{"formula": "Ni4Sb3Te2", "sg": "R-3m", "xc": "DFT-r2SCAN", "density [g/cm³]": 7.90, "energy above competing phases [meV/atom]": 82, "cohesive energy [eV/atom]": 3.60, "states at Fermi level [per eV per atom]": 0.47}
{"formula": "CoNbF6", "sg": "I4/mmm", "xc": "r2SCAN+U", "density [g/cm³]": 4.09, "energy above competing phases [meV/atom]": 114}
{"formula": "ZnTa2O5", "sg": "Pmmm", "xc": "DFT-r2SCAN", "density [g/cm³]": 7.39, "energy above competing phases [meV/atom]": 321, "cohesive energy [eV/atom]": 6.33, "states at Fermi level [per eV per atom]": 0.14}
{"formula": "Cs4(OH)I3", "sg": "P4mm", "xc": "DFT-r2SCAN", "density [g/cm³]": 4.09, "cohesive energy [eV/atom]": 2.93}
{"formula": "NaAgSn2F10·2H2O", "sg": "C2/m", "xc": "DFT-r2SCAN", "density [g/cm³]": 2.98, "energy above competing phases [meV/atom]": 47, "cohesive energy [eV/atom]": 3.78}
{"formula": "Fr2KSb", "sg": "P63/mmc", "xc": "r2SCAN+rVV10", "density [g/cm³]": 4.91, "energy above competing phases [meV/atom]": 2}
{"formula": "Sr2ZnSiS5", "sg": "Pbca", "xc": "DFT-r2SCAN", "density [g/cm³]": 3.35, "energy above competing phases [meV/atom]": 50, "cohesive energy [eV/atom]": 4.31}
{"formula": "Mn2PtN", "sg": "P63/mmc", "xc": "DFT-r2SCAN", "density [g/cm³]": 10.98, "cohesive energy [eV/atom]": 4.83, "states at Fermi level [per eV per atom]": 0.419}